First-principles data

| Crystal | Case | Method | Remark | Thermochemical threshold energy at 0 K [eV] |
|---|---|---|---|---|
| the gas-phase dissociative ionization e⁻ + BMeF2 → BF2 + CH3⁺ + 2 e⁻ | - | r2SCAN-D4//ωB97X-D3(BJ) | not checked against measurements | 14.51 |
| the gas-phase dissociative ionization e⁻ + Cu(OAc) → Cu⁺ + OAc + 2 e⁻ | - | r2SCAN-D4//ωB97X-D3(BJ) | not checked against measurements | 11.42 |
| Al(NH2) + Cl⁺ + 2e⁻ channel in the electron ionization of gas-phase AlCl(NH2) | - | r2SCAN-D4//ωB97X-D3(BJ) | not checked against measurements | 16.65 |
| gas-phase dissociative electron attachment e⁻ + 1-C6H12 → CH3CH2CHCH2CHCH2⁻ + H | parent molecule: 1-hexene | PBE0-D3(BJ)//ωB97X-D3(BJ) | not checked against measurements | 3.99 |
| the gas-phase dissociative electron attachment e⁻ + MoCl4I → MoCl3I⁻ + Cl | - | r2SCAN-D4//ωB97X-D3(BJ) | not checked against measurements | -0.49 |
| gas-phase ion-pair formation e⁻ + PHMe → PH⁻ + CH3⁺ + e⁻ | - | PBE0-D3(BJ)//ωB97X-D3(BJ) | not checked against measurements | 11.90 |
| gas-phase dissociative ionization e⁻ + GaMe(nBu) → GaMe + nBu⁺ (rearranged) + 2 e⁻ | - | CCSD(T)//ωB97X-D3(BJ) | not checked against measurements | 8.36 |
| the gas-phase dissociative electron attachment e⁻ + B(OiPr) → B + OiPr⁻ | - | B2GP-PLYP-D3(BJ)//ωB97X-D3(BJ) | not checked against measurements | 4.54 |